{"compound": "aluminum titanium tantalum oxide (AlTiTaO6)", "space_group": "P42nm, No. 102", "method": "r2SCAN meta-GGA", "remark": "has imaginary modes", "lowest phonon frequency ω_min (imaginary shown as negative) [cm^-1]": -35, "ω_max [cm^-1]": 862}
{"compound": "calcium yttrium iridium oxide (Ca2YIrO6)", "space_group": "P21/c, No. 14", "method": "r2SCAN meta-GGA", "remark": "has imaginary modes", "lowest phonon frequency ω_min (imaginary shown as negative) [cm^-1]": -186}
{"compound": "MgCrV3S8", "space_group": "R3m", "method": "r2SCAN meta-GGA", "remark": "has imaginary modes", "lowest phonon frequency ω_min (imaginary shown as negative) [cm^-1]": -192, "ω_max [cm^-1]": 435}
{"compound": "indium telluride (InTe2)", "space_group": "C2/m, No. 12", "method": "r2SCAN+rVV10", "remark": "has imaginary modes", "lowest phonon frequency ω_min (imaginary shown as negative) [cm^-1]": -26}